[r²SCAN] sigma-phase Nb2Rh: fraction of the positive contribution to thermal expansion canceled by modes with negative Grüneisen parameters at 300 K (r2SCAN) = 0.00 %, αV/3 at 300 K (r2SCAN, full QHA) = 7.4 ppm/°C, thermal stress coefficient on Si (CTE from r2SCAN) = 1.55 MPa/K